| formula | symmetry | functional | density of electronic states g(E) within roughly 0.2 eV on either side of the Fermi level [states/eV per atom] |
|---|---|---|---|
| NbWS4 | P-6m2 | LDA | 0.420 |